First-principles data

## ReAg2Cl6 (R-3)
r2SCAN meta-GGA results
net magnetic moment: 0.3 μB/atom

## PtRuMn2P2 (Pmn21, No. 31)
r2SCAN meta-GGA results
net magnetic moment: 1.1 μB/atom

## NiCoFe(010) slab (Imm2, No. 44), 7.0-Å-thick slab
GGA-PBEsol results
net magnetic moment: 1.7 μB/atom

## Fe2SeTe (P-6m2)
WC results
net magnetic moment: 1.3 μB/atom

## CoCuO4 (Cmmm)
GGA-PBE results
net magnetic moment: 0.3 μB/atom

## A-type cerium sesquioxide(0001) slab, 11.9-Å-thick slab
revPBE results
net magnetic moment: 0.4 μB/atom

## Mn2AlB2 MAB phase (Cmmm)
GGA-PBEsol results
net magnetic moment: 0.1 μB/atom

## Cu5Ni, slab cut parallel to the (010) plane, t ≈ 11 Å, outermost Cu atoms replaced with Fe
GGA-PBEsol results
net magnetic moment: 1.0 μB/atom

## VCrO2Cl2 (Pmm2)
LDA+U results
net magnetic moment: 0.8 μB/atom

## Cu2TiMg (P4/mmm, No. 123)
AM05 results
net magnetic moment: 0.1 μB/atom

## Cr2SbTe(11-20) slab (P-6m2, No. 187), 4.0-Å-thick slab
DFT-LDA results
net magnetic moment: 1.6 μB/atom

## Ag2FeNi3O8 (R-3m)
GGA-PBEsol results
net magnetic moment: 0.0 μB/atom

## Co (Fm-3m)
GGA-PBEsol results
net magnetic moment: 1.6 μB/atom
lab value: saturation moment per atom = 1.7 μB (close-packed cubic)

## CoFeTi2O6 (R3, No. 146)
rSCAN results
net magnetic moment: 0.7 μB/atom

## tolbachite (copper(II) chloride)
DFT-LDA results
net magnetic moment: 0.0 μB/atom

## AgCo(11-20) slab (P-6m2, No. 187), 5.3-Å-thick slab
GGA-PBEsol results
net magnetic moment: 0.9 μB/atom

## rutile CrO2 (P42/mnm), (100) surface, 6.6 Å film
GGA-PBEsol results
net magnetic moment: 0.7 μB/atom

## TiCo(110) slab (Pm-3m, No. 221), 16.6-Å-thick slab
GGA-PBEsol results
remark: doubtful
net magnetic moment: 0.2 μB/atom

## PtMnS4 (P2/m, No. 10)
LDA (VWN)+U results
net magnetic moment: 0.5 μB/atom

## Fe2Mn (P-3m1, No. 164)
GGA-PBEsol results
net magnetic moment: 1.6 μB/atom

## AgAu2, slab cut parallel to the (0001) plane, approx. thickness: 14 Å, orientation: {111} (parent cubic basis), substitution: Ni for outermost Au
GGA-PBEsol results
net magnetic moment: 0.2 μB/atom

## MnSnAs2O8 (C2/m)
r2SCAN meta-GGA results
net magnetic moment: 0.4 μB/atom

## LiCrF4 (P2/m)
GGA-PBEsol results
net magnetic moment: 0.5 μB/atom

## NaLiCuW2O8 (P1)
LDA+U results
net magnetic moment: 0.1 μB/atom